Q: What does DFT-LDA give for V_P⁰ in Al₄GaP₂Sb₃ (space group Imm2) (30-atom cell, from the pure elements) (remark: doubtful: it includes the strain energy of another functional's geometry)?
A: The formation energy E_f is 3.46 eV.